Task: estimate the DFT-r2SCAN result for the Si-on-C substitutional center near the interface of SiO<sub>2</sub> with the polar basal planes of 4H-SiC (Si-coordinated site (CN = 4) in 4H-SiC, d = 3.8 Å from interface 1, (0001) Si face in contact with SiO<sub>2</sub>) (remark: one site in one model; the same calculation in HSE06 missed its lab check).
Answer: (+1/0) charge transition level above the VBM of 4H-SiC 0.02 eV

Task: estimate the DFT-r2SCAN result for a V_O centre in the near-interface region of the Al<sub>2</sub>O<sub>3</sub>/4H-SiC(0001) system (a-Al<sub>2</sub>O<sub>3</sub>/4H-SiC(000-1) C-face, interface 2, 1.8 Å into the a-Al<sub>2</sub>O<sub>3</sub>, site bonded to 3 Al) (remark: one site in one model; the glass itself may hold the carrier; includes a wider rearrangement of the stack; not converged with the cell's size; a lower structure may be missing; the same calculation in HSE06 missed its lab check).
Answer: (+2/+1) charge transition level above the VBM of 4H-SiC 0.36 eV